{"compound": "(111) face of TiN with a full O adlayer, one-third H-capped, occupying the positions of the missing next N layer", "system": "surface Ti atom (bonded to 3 O, and to 2 O of the adsorbate; 0.9 Å above the adsorbate-free surface's top heavy atom; one of 2 alike) beside intact adsorbed RuO4, coverage 1.08 per nm²", "method": "PBEsol ΔSCF on r2SCAN+rVV10 geometries", "remark": "its lab check passed, but had no case like this; an idealized termination; partly dissociated, with a bond stretched by over 18%; its calibration, in a metal, may not carry over; a bond of the surface opens", "binding energy E_b of the titanium 2p3/2 level with respect to the Fermi energy after calibration to one experimental line [eV]": 455.67}
{"compound": "bare C54-TiSi2(001)", "system": "surface Ti atom (bonded to H and 7 Si, and to C and Al of the adsorbate; 0.1 Å above the adsorbate-free surface's top heavy atom) beside intact adsorbed AlMe2(OiPr), coverage 0.64 per nm²", "method": "RPBE ΔSCF on r2SCAN+rVV10 geometries", "remark": "its lab check passed, but had no case like this; the thin slab distorts; the surface is metastable, as it has a lower form; its calibration, in a metal, may not carry over; a bond of the surface opens", "binding energy E_b of the titanium 2p3/2 level with respect to the Fermi energy after calibration to one experimental line [eV]": 453.90}